NbRu4Co3 (Cmm2), at 1.5 GPa | PBEsol | electronic DOS in a window of about ±0.2 eV centered on the Fermi energy 1.170 states/eV per atom | near-E_F spin polarization 6.78 % | maximum local spin moment 0.391 Bohr magnetons
Al3NiPtRh (P4mm, tetragonal), +1.2% strain applied along the [110] axis | HSE06 | electronic DOS in a window of about ±0.2 eV centered on the Fermi energy 0.245 states/eV per atom | E_strain 1.277 meV per atom | longitudinal stress in uniaxial tension (+) or compression (−) 2.492 GPa
IrY3 (Cmcm, orthorhombic), at 8 GPa | PBEsol | electronic DOS in a window of about ±0.2 eV centered on the Fermi energy 1.060 states/eV per atom
CuInSn (F-43m) | LAK | electronic DOS in a window of about ±0.2 eV centered on the Fermi energy 0.350 states/eV per atom | mean Fermi speed 11.52 10⁵ m/s
Y3Pt2Ag3 (P-62m) | TPSS | electronic DOS in a window of about ±0.2 eV centered on the Fermi energy 0.688 states/eV per atom
SbV3 (Cmcm, orthorhombic) | PBEsol | electronic DOS in a window of about ±0.2 eV centered on the Fermi energy 0.747 states/eV per atom | Hill shear modulus 50.24 GPa | aggregate Young's modulus Y (VRH) 136.4 GPa | Poisson's ratio from the Hill-averaged bulk and shear moduli 0.357 | aggregate compressional wave velocity V_P 5.416 km/s | shear sound speed (polycrystalline) 2.554 km/s
blue gold (AuIn2) | HISS+SOC | electronic DOS in a window of about ±0.2 eV centered on the Fermi energy 0.273 states/eV per atom | mean Fermi speed 13.45 10⁵ m/s
Nb6SiW (Pm-3, cubic), in the V6WSi lattice | r2SCAN+rVV10 | electronic DOS in a window of about ±0.2 eV centered on the Fermi energy 0.506 states/eV per atom